Calculated properties

Q: What does RPBE give for Mn at the Σ7 (0001) twist GB in hcp Ru (one impurity atom per 1.33 nm²) (remark: the same calculation in r2SCAN missed its lab check)?
A: The energy change on moving the solute from a substitutional site in bulk Ru to the most stable segregation site is -0.20 eV.